First-principles data

formula & symmetry & system & method & remark & energy of substitution [eV] \\
\hline
LiO & P4$_{2}$/mnm & $\mathrm{Mg_{Li}}$ defect, 1 in 16 & LAK & doubtful: it includes the strain energy of another functional's geometry & -1.21 \\
WAlO4 & C2/m & Sc substituting for W, 1 in 6 & DFT-HSE06 & doubtful: it includes the strain energy of another functional's geometry & -2.84 \\
InScY$_{2}$N$_{4}$ & Pmm2 & $\mathrm{P_{N}}$ defect (next to 3 In, 2 Sc and 1 Y), 1 in 16 & PET-MAD-S 1.6 (machine-learned potential) & - & 1.82 \\
CrCoGe & P63/mmc & Al substituting for Ge, 1 in 12 & DFT-r2SCAN & - & -0.05 \\
ordered Sn$_{0.4}$Ge$_{0.6}$ & C2/m & $\mathrm{Si_{Ge}}$ defect (site 2 of 3), 1 in 18 & DFT-r2SCAN & - & 0.20 \\
skutterudite Ru$_{4}$YP$_{12}$ & - & $\mathrm{S_{P}}$ defect, 1 in 24 & DFT-PBEsol & - & -0.26 \\
In$_{4}$PAs$_{2}$Sb & I$\bar{4}$2m & $\mathrm{Zn_{In}}$ defect, 1 in 16 & DFT-PBEsol & - & 0.49 \\
NiHf$_{6}$Te$_{2}$ & P31m & $\mathrm{P_{Te}}$ defect, 1 in 6 & TM & doubtful: it includes the strain energy of another functional's geometry & -1.20 \\
MgMo2Si2 & P4/mbm & Ti substituting for Mo, 1 in 12 & DFT-r2SCAN & - & -0.44 \\
Sc6Ge2PS3 & P-1 & I substituting for S (site 2 of 2), 1 in 9 & DFT-PBEsol & - & 2.61 \\
Ga7N2P2As3 & P1 & O substituting for N (site 2 of 2), 1 in 4 & DFT (LDA) & doubtful: it includes the strain energy of another functional's geometry & -1.86 \\
W$_{3}$NbS$_{5}$Te$_{3}$ & P3m1 & $\mathrm{Cl_{Te}}$ defect (site 1 of 3), 1 in 12 & DFT-r2SCAN & doubtful: it includes the strain energy of another functional's geometry & -0.51 \\
SnSi$_{3}$CGe$_{3}$ & R3m & $\mathrm{Ga_{Sn}}$ defect, 1 in 4 & r2SCAN+SOC & doubtful: it includes the strain energy of another functional's geometry & 0.00 \\
SnHgCu$_{2}$SSe$_{3}$ & Cm & $\mathrm{Ge_{Sn}}$ defect, 1 in 4 & BEEF-vdW & doubtful: it includes the strain energy of another functional's geometry & 0.26 \\
MoWTa$_{2}$N$_{4}$ & P2/m & $\mathrm{Hf_{Ta}}$ defect (site 2 of 2), 1 in 8 & DFT-HSE06 & - & -0.77 \\
D011 Al$_{3}$Ni & - & $\mathrm{Ag_{Ni}}$ defect, 1 in 8 & DFT-PBEsol & doubtful & 1.96 \\